crystal, symmetry, case, functional, remark, result
FeIn31Te16S32, "Cm, no. 8", -, r²SCAN+rVV10, the magnetic order is undecided, max. atomic moment 3.58 Bohr magnetons; Js 0.02 T; magnetic energy difference ΔE = E_other − EFM (lowest-energy other order) 0.0 meV per magnetic atom
Rb3Pt4Tl4, "I-43m, no. 217", -, DFT-PBEsol, -, cell volume per atom 27 Å^3/atom
HgTl2O, "R3m, no. 160", -, DFT-r2SCAN, -, separation ΔE between the top valence band and the next lower band at the hole band edge 1.57 eV
Li4Fe3Cr3Sb2O16, Cm, -, r²SCAN+U, -, compression modulus 156 GPa
Y2Zn2Te, "P-6m2, no. 187", -, DFT-r2SCAN, -, E_form -0.9 eV atom⁻¹
Sc3Cu, "Pnma, no. 62", -, DFT-r2SCAN, -, crystallographic density Dx 3.94 g/cm^3; energy above the convex hull of competing phases 20 meV per atom; cohesive energy (E_coh) 4.13 eV atom⁻¹; total DOS at the Fermi energy 0.38 per eV per atom
Ti2NbBi, "P42/mmc, no. 131", -, DFT-PBEsol, -, E_form -0.1 eV atom⁻¹
Tl2Mn3F8, Cmmm, (110) surface, r²SCAN+U, -, surface energy σ 0.4 J/m^2
(1 1 1)-oriented Ni8Pd3As4 surface, "Fm-3m, no. 225", NM calculation, DFT-r2SCAN, -, surface energy σ 1.5 J/m^2
HfZrOs2, "Fm-3m, no. 225", -, r²SCAN+rVV10, -, elastic shear modulus 124 GPa; E-modulus 315 GPa
calcium pyrotantalate (Ca2Ta2O7), "P21/c, no. 14", -, DFT-r2SCAN, -, E_form -3.2 eV atom⁻¹
Mg4In, "P21/m, no. 11", -, DFT-r2SCAN, -, crystallographic density Dx 3.15 g/cm^3; energy above the convex hull of competing phases 13 meV per atom; cohesive energy (E_coh) 1.92 eV atom⁻¹; total DOS at the Fermi energy 0.36 per eV per atom